SiBr2Cl2(ads) → SiBr2Cl(ads) + Cl(ads) on Si-terminated tetragonal MoSi2(112) | harmonic transition-state theory on optB88-vdW//rev-vdW-DF2 (remark: the same calculation in rev-vdW-DF2 missed its lab check on barriers) | log10 of the forward rate constant in s⁻¹ at 200 °C: 6.5 | log10 of the forward rate constant in s⁻¹ at 300 °C: 7.8 | log10 of the forward rate constant in s⁻¹ at 400 °C: 8.6 | log10 of the reverse reaction rate per site in s⁻¹ at unit coverages and 300 °C: -5.8 | log10 of the probability of reaction per surface impingement from the gas at 300 °C: -4.3
MgO, P_O, charge 0, spin 1/2, about D3d symmetry, nucleus: Mg with 6 O at 2.09 to 2.12 Å, 3.61 Å from the atom with the most spin, mean of 2 alike | HSE (remark: the isotropic part lacks core polarization) | ²⁵Mg isotropic hyperfine coupling constant: 0.48 MHz | axial component b of the ²⁵Mg hyperfine tensor (A∥ = A_iso + 2b): -0.09 MHz
initially bare amorphous InGaZnO4, after adsorbing 3.4 H per nm², reaction H(g) → H(surface), 1.16 nm² cell | r2SCAN+rVV10 (remark: not checked against measurements; a rebuilt layer, which a real surface needn't reach; one patch of a glass that a learned potential made) | mean energy change of the reaction on going from zero to this coverage: -3.17 eV
amorphous In-Ga-Zn-O (In:Ga:Zn = 1:2:1), O atom (bonded to 2 In, 1 Ga and 1 Zn; 4.00 Å from the defect) at an O vacancy holding one H (charge +1; as H on metal; the missing O was bonded to 2 In and 1 Ga; nearest metals In at 2.0 Å, In at 2.1 Å, Ga at 3.0 Å, In at 3.3 Å and Zn at 3.3 Å) | LAK on r2SCAN geometries (remark: such values missed their lab check; a learned potential made the glass) | oxygen-17 quadrupolar coupling C_Q: -3.04 MHz
borophosphosilicate glass (Si28B6P4O75, B:P:Si = 3:2:14), reaction B-O + H2 → B-H + H-O of one molecule with one B-O bond, for cleavage of one typical 1.35 Å bond between the B under attack (bound to 3 O) and the departing O (bound to 1 B and 1 Si, bond angle 149°) | r2SCAN+rVV10 (remark: not checked against measurements; the glass is a bond-switching model) | ΔE(free molecule + empty glass → pre-reaction complex): -0.11 eV
the aqueous cleavage of the Si-Si bond of SiF2-Si on an edge of a ten-atom cage cut from silicon and capped with H, as on a (100) face (a cluster model of silicon) by water, 3 further explicit waters, in pure water, associative path | LC-ωPBE-D3(BJ)/SMD//B3LYP-D4 (remark: this method missed its lab check; the change with temperature is unreliable) | log10 of the reaction rate per bond in 1/s from the Eyring equation for pure water at 80 °C: 1.0 | log10 of the reaction rate per bond in 1/s from the Eyring equation for pure water at 160 °C: 1.7
Mo_Pd in the outermost atomic layer of Pd(100) | rev-vdW-DF2 (remark: this method missed its lab check on pure metals) | substitution energy E_sub (Mo on the Pd site, elemental solid reference states): -0.29 eV | impurity segregation energy, E(this site) − E(same site type 3.9 Å deep): 1.02 eV
cristobalite-like germanium diselenide (I-42d, no. 122), Gd substitutional on Ge | r2SCAN+rVV10 | nearest-neighbour Gd–Se distance, charge state +1: 2.74 Å | distance of the Gd atom from the lattice site, charge +1: 2.03 Å | nearest-neighbour Gd–Se distance, charge state 0: 2.71 Å | distance of the Gd atom from the lattice site, charge 0: 0.59 Å | nearest-neighbour Gd–Se distance, charge state -1: 2.75 Å | distance of the Gd atom from the lattice site, charge -1: 0.04 Å
polar orthorhombic (Pca21) HfO2 with Si on 3.12% of the cation sites and uncompensated vacancies on 3.12% of the O sites, stress-free, one quasi-random Hf31SiO62 cell | r2SCAN+rVV10 | average AIM (Bader) charge of Si: 3.30 e | average AIM (Bader) charge of Hf: 2.65 e | average AIM (Bader) charge of O: -1.38 e
Pt2Al3 (P-3m1), Pt_Al, Al site with multiplicity 1 and Wyckoff letter a | r2SCAN + dilute-defect thermodynamics (remark: not checked against measurements) | low-T effective defect formation energy, E_f^eff, for the on-stoichiometry crystal: 2.94 eV
MoH2(cyclo[CCHCHCHCH])Cp adsorbed on Si-terminated Mo5Si3(110) | rev-vdW-DF2 (remark: this method missed its lab check) | formation energy referenced to solid Mo and gas-phase CH4 and H2: 9.82 eV
clean Rh(111), As atom (bonded to 3 H, and to Rh of the surface) of intact adsorbed AsH3, at a coverage of 1.01/nm² | PBEsol ΔSCF on r2SCAN+rVV10 geometries (remark: its lab check passed, but had no case like this; its calibration, in a metal, may not carry over; at best metastable, as a reacted form is lower) | As 3d5/2 binding energy (referenced to the Fermi level, calibrated to one measured line): 42.36 eV
monoclinic Ga2O3, Nb_Ga, 4i Wyckoff site, 6 O neighbours, mean distance 2.00 Å | HSE | nearest-neighbour Nb–O distance, charge state +2: 1.89 Å | distance of the Nb atom from the lattice site, charge +2: 0.09 Å | nearest-neighbour Nb–O distance, charge state +1: 1.97 Å | distance of the Nb atom from the lattice site, charge +1: 0.03 Å
amorphous In-Ga-Zn-O (In:Ga:Zn = 2:1:1), O atom (bonded to 1 In, 1 Ga and 1 Zn; 2.93 Å from the defect) at an O vacancy holding two H (charge +2; as one H on metal and a hydroxyl; the missing O was bonded to 4 In; nearest metals In at 2.0 Å, In at 2.3 Å, In at 2.4 Å, In at 2.7 Å and In at 3.6 Å) | r²SCAN (remark: not checked against measurements; a learned potential made the glass; without the cell's charged background, about 0.2 eV higher per unit of positive charge; with the core hole its sign may differ) | initial-state ΔBE(O 1s) vs. the O mean in the defect-free film: -0.11 eV | ΔEB(O 1s, initial state) with respect to the same site in the defect-free cell: 0.13 eV
β-Si3N4(0001) with NH2 and NH coverages of 6.0 and 6.0 nm⁻², etch step (*N)2(*NH)SiF + H2O(g) → (*N)2SiF(OH)···*NH2 (H2O adding across the Si-N back bond (to *NH); biaxially strained by -2%), 1.44 nm² surface cell | r2SCAN+rVV10 | ΔZPE‡ (relative to the adsorbed state): -0.06 eV | zero-point correction to the barrier measured from the separated reactants: 0.01 eV | ΔZPE for reactant adsorption: 0.07 eV | ΔZPE_rxn (separated reactants → product): 0.15 eV
H-capped (001) face of silicon with 2×1 periodicity, band of the Ge-H stretch of GeH bonded to three Si (one mode per cell) at the reacting site after the step H* + H* → H2(g) (with one atom from each of two neighbouring top atoms that aren't dimerised (SiH-H and GeH-H); each site atom also has an outer H), cell area 2.4 nm² | GGA-PBEsol (remark: not checked against measurements; the product may have lower forms; rough, from few k-points) | IR intensity per cell summed over both in-plane directions: 40 km/mol